Computed values

- gas-phase ligand exchange between RuOF$_4$ and SiH(CH$_3$)$_3$ to form RuH(O)F$_3$ and SiF(CH$_3$)$_3$: ωB97X-D3(BJ) r(Ru–F) of the reacting bond in the first reactant 1.83 Å, Mayer bond order (MBO) of the reactive Ru–F bond in the first reactant 0.83, atomic charge of Ru in the first reactant from Hirshfeld population analysis 1.00 e, length of the reacting Si–H bond in the second reactant 1.49 Å, Mayer bond order (MBO) of the reactive Si–H bond in the second reactant 0.94, q$_{Hirshfeld}$(Si) in reactant 2 0.36 e